Within r2SCAN, CdS in P63mc (wurtzite structure, in shear on (0001) along [2-1-10], other stresses relaxed) is found to have a shear modulus (at small strain) of 14.8 GPa.